Computed values

r²SCAN predicts that intermetallic Fe2Co2Ni5Au3 [Cm, No. 8] has a formation energy of 0.05 eV atom⁻¹. rVV10 gives Au4InSn2Sb (gold indium tin antimonide) [I4/mmm, No. 139] a formation energy of -0.15 eV atom⁻¹. SG4 gives Hf10Si6C [P-31m, No. 162] (remark: doubtful: it includes the strain energy of another functional's geometry) a formation energy of -0.93 eV atom⁻¹. SevenNet-l3i5 (machine-learned potential) gives Sr2Ti2Sb2OF2 [I4/mmm, No. 139] a formation energy of -2.27 eV atom⁻¹. MACE-MPA-0 (machine-learned potential) gives MgZrO3 (magnesium zirconium oxide) [R-3c, No. 167] a formation energy of -3.12 eV atom⁻¹. GGA-PBEsol gives Bi6WO12 [R-3] a formation energy of -1.53 eV atom⁻¹. GGA-PBEsol gives intermetallic Sr2CoPd3Al4 [P-4m2, No. 115] a formation energy of -0.58 eV atom⁻¹. RPA@r2SCAN gives intermetallic WZnAl2 [I-4m2, No. 119] a formation energy of -0.10 eV atom⁻¹. GGA-PBEsol predicts that NaAuTe (sodium gold telluride) [P63/mmc, No. 194] has a formation energy of -0.46 eV atom⁻¹. WC predicts that MgGe2 (magnesium germanide) [P6/mmm, No. 191] has a formation energy of 0.01 eV atom⁻¹. GGA-PBEsol predicts that AlB2-type CrB2 [P6/mmm, No. 191] has a formation energy of -0.37 eV atom⁻¹. Experiment gives it a formation enthalpy of -31 kcal/mol (C32, hexagonal). AM05 gives CaAl2Te4 (calcium aluminum telluride) [I422, No. 97] a formation energy of -0.74 eV atom⁻¹. GGA-PBEsol gives Al2AsSb [R3m] a formation energy of -0.24 eV atom⁻¹. GGA-PBEsol gives Sn3Ge2C7 [P3m1, No. 156] a formation energy of 0.99 eV atom⁻¹. WC predicts that InGa3N2As2 [R3m] (remark: doubtful: it includes the strain energy of another functional's geometry) has a formation energy of -0.05 eV atom⁻¹. MACE-MPA-0 (machine-learned potential) predicts that intermetallic MnRuBi3 [Cmmm, No. 65] has a formation energy of 0.02 eV atom⁻¹. SevenNet-l3i5+D3(BJ) (machine-learned potential) predicts that GeCl3F3Si [C2/m] has a formation energy of -1.74 eV atom⁻¹. vdW-DF-cx gives intermetallic Y2AuAg3 [P4mm, No. 99] a formation energy of -0.50 eV atom⁻¹. GGA-PBEsol gives PdNi3Au3In3 [P3m1] a formation energy of -0.14 eV atom⁻¹. r2SCAN-L gives RhSb3Se3S5 [Cm] (remark: doubtful: it includes the strain energy of another functional's geometry) a formation energy of -0.28 eV atom⁻¹. HSE06 predicts that Pd6AgAuZn4 [I4/mmm] (remark: doubtful: it includes the strain energy of another functional's geometry) has a formation energy of -0.58 eV atom⁻¹. HSE06 gives ordered Hf0.5Zr0.5Sb0.5P0.5 [P-6m2, No. 187] a formation energy of -1.23 eV atom⁻¹. GGA-PBEsol gives TiPt2Se5Te [P3m1, No. 156] (remark: doubtful: it includes the strain energy of another functional's geometry) a formation energy of -0.54 eV atom⁻¹. r2SCAN+D3(BJ) gives ZrTaSe4 (zirconium tantalum selenide) [P-3m1, No. 164] a formation energy of -1.21 eV atom⁻¹.